{"compound": "S6SeTeW4", "space_group": "P1", "method": "GFN1-xTB (tight binding)", "remark": "doubtful: it relaxed to a cell whose proportions differ from the given one's by over 8%", "mean electron effective mass [m_e]": 0.74}
{"compound": "MgBeCd4S6 (magnesium beryllium cadmium sulfide)", "space_group": "Cm", "method": "r2SCANh", "theoretical smallest direct gap [eV]": 2.940}